First-principles data

[r2SCAN] HfZrTa2Ge2 (I4mm), neutral Zr-on-Ta antisite, 30-atom cell: D(E) averaged from about 0.4 eV below to about 0.4 eV above E_F = 0.494 states/eV per atom
[OFR2] Y₂CuGeBi (No. 194): D(E) averaged from about 0.4 eV below to about 0.4 eV above E_F = 0.248 states/eV per atom
[BEEF-vdW] intermetallic ScPd₁₄Au (No. 123), neutral vacant Pd site (VPd) (site 2 of 5), 32-atom simulation cell: D(E) averaged from about 0.4 eV below to about 0.4 eV above E_F = 1.282 states/eV per atom
[HSEsol] niobium cobalt silicide (Nb₂CoSi₂) (No. 12), Fe dopant on a Co site (FeCo), 1/6 substitution: D(E) averaged from about 0.4 eV below to about 0.4 eV above E_F = 0.360 states/eV per atom
[MVS] Ga₃Al₃As₂Sb₄ (No. 21): D(E) averaged from about 0.4 eV below to about 0.4 eV above E_F = 0.317 states/eV per atom
[TPSS] magnesium indium nitride (Mg₄In₂N) (No. 141): D(E) averaged from about 0.4 eV below to about 0.4 eV above E_F = 0.176 states/eV per atom
[HSE06] Mn2ZnC (R-3m), N substituting for C, 1 in 7: D(E) averaged from about 0.4 eV below to about 0.4 eV above E_F = 0.336 states/eV per atom, DOS spin polarization near E_F = -10.55 %, maximum site-projected spin moment = 3.394 μ_B
[HSEsol] cobalt aluminum silicide (Co₂AlSi₂) (No. 164), Ir dopant on an Al site (IrAl), 1/6 substitution: D(E) averaged from about 0.4 eV below to about 0.4 eV above E_F = 0.260 states/eV per atom
[PBEsol] intermetallic SrScPd₂Al (No. 119), Sn dopant on an Al site (SnAl), 1/5 substitution: D(E) averaged from about 0.4 eV below to about 0.4 eV above E_F = 0.709 states/eV per atom
[WC] RhPtSi (F-43m), neutral Pt-on-Rh antisite, 48-atom cell: D(E) averaged from about 0.4 eV below to about 0.4 eV above E_F = 0.314 states/eV per atom
[SCAN] RuBa₃Sb₂O₆ (No. 164): D(E) averaged from about 0.4 eV below to about 0.4 eV above E_F = 0.290 states/eV per atom
[PBEsol] intermetallic Mg₃RuZn₈ (No. 156), neutral vacant Zn site (VZn) (site 1 of 4), 36-atom simulation cell: D(E) averaged from about 0.4 eV below to about 0.4 eV above E_F = 0.283 states/eV per atom